Computed values

[DFT-r2SCAN] ferroelectric lithium tantalate (space group #161), Ni_Li: shortest Ni–O separation, defect charge -1 = 1.85 Å, off-center displacement of Ni (charge state -1) = 0.83 Å